First-principles data

When ZrO2 (zirconia) [P42/nmc] is calculated with HSE06 hybrid DFT, the computed lowest direct bandgap is 5.774 eV. In experiments on ZrO2 (tetragonal, P42/nmc), the smallest direct gap is 5.87 eV (film, nanostructure, 5 nm layers in Al2O3 nanolaminate, Al2O3 absorption subtracted, optical transmission and reflection).

We ran DFT (PBE) on the (11-20) surface of Al3As2Sb [P3m1] (film thickness 8.3 Å) and found that its computed lowest direct bandgap is 1.146 eV.

When a freestanding sheet of Mo3SeS5 [Cm] (2-layer) is calculated with HSE06@PBE, the computed lowest direct bandgap is 1.747 eV.

We ran DFT (PBE) on PbSnSSe [R3m] and found that its computed lowest direct bandgap is 0.152 eV.

When the (110) surface of rock-salt strontium sulfide [Fm-3m] (film thickness 12.7 Å) is calculated with HSE06@PBE, the computed lowest direct bandgap is 3.137 eV. In experiments on bulk SrS (NaCl structure, Fm-3m), the smallest direct gap is 4.83 eV (2 K, at X).

We ran LAK on the (10-10) surface of wurtzite MgTe [P63mc] (15.8 Å film) and found that its computed lowest direct bandgap is 3.232 eV. In the lab, bulk MgTe (β, wurtzite, P63mc) shows a band gap of 3.49 eV (direct).

We ran HSE06@PBE on a freestanding sheet of ZrHf3S5Se3 [Pm] (1-layer slab) and found that its computed lowest direct bandgap is 1.738 eV.

We ran HSE06 hybrid DFT on a sheet of GeSSe [P3m1] (2 layers) and found that its computed lowest direct bandgap is 1.188 eV.

We ran HSEsol on Ga2InAs3 [Imm2] and found that its computed lowest direct bandgap is 1.069 eV.

We ran HSE06@PBE on wurtzite magnesium oxide and found that its computed lowest direct bandgap is 5.069 eV. Experimentally, MgO (magnesia, Fm-3m) has a band gap of 7.8 eV.

When the (010) surface of ZrHfO4 [P21/m] (6.9 Å film) is calculated with HSE06@PBE, the computed lowest direct bandgap is 6.306 eV.

We ran HSE06 hybrid DFT on a (110)-oriented film of SrTe (strontium telluride) (thickness ≈ 9 Å, Ba substituted for the outermost Sr) and found that its computed lowest direct bandgap is 2.386 eV.

When the (100) surface of B3Al2As5 [C2] (film thickness 4.1 Å) is calculated with HSE06@PBE, the computed lowest direct bandgap is 0.998 eV.

When a freestanding sheet of GaInS2 [P3m1] (3-layer) is calculated with HSE06@PBE, the computed lowest direct bandgap is 2.089 eV.

When the (100) surface of CuRbTe [P4/nmm] (film thickness 7.1 Å) is calculated with HSEsol, the computed lowest direct bandgap is 1.728 eV.

When the (11-20) surface of Zn3SSe2 [P3m1] (4.0 Å film) is calculated with HSE06@PBE, the computed lowest direct bandgap is 3.551 eV.

We ran HSE06@PBE on a freestanding sheet of LiOH (lithium hydroxide) [P4/nmm] (4-layer) and found that its computed lowest direct bandgap is 5.509 eV.

When the (110) surface of SnSSe [I41md] (film thickness 5.3 Å) is calculated with HSE06 hybrid DFT, the computed lowest direct bandgap is 1.960 eV.

When the (11-20) surface of In3P2As [P3m1] (film thickness 10.5 Å) is calculated with HSE03, the computed lowest direct bandgap is 1.523 eV.

When BiSnSbTe4 [P21/m] is calculated with HSE06@PBE (remark: doubtful: the step to a band edge, which was taken from another method's bands, may not hold here), the computed lowest direct bandgap is 0.518 eV.

When the (10-10) surface of 2H-germanium carbide (14.0 Å film with H-terminated surfaces) is calculated with HSE06@PBE, the computed lowest direct bandgap is 3.434 eV.

We ran HSE06 hybrid DFT on the (10-10) surface of 4H-silicon carbide [P63mc] (8.0 Å film with H-terminated surfaces) and found that its computed lowest direct bandgap is 3.767 eV. In experiments on bulk SiC (cubic, F-43m), the smallest direct gap is 6.0 eV (300 K).

We ran HSE06@PBE on the (11-20) surface of SiSn [P63mc] (6.3 Å film with H-terminated surfaces) and found that its computed lowest direct bandgap is 2.929 eV.

We ran DFT (PBEsol) on the (010) surface of ZnHg2Mg2Te5 [Cm] (film thickness 6.8 Å) and found that its computed lowest direct bandgap is 1.450 eV.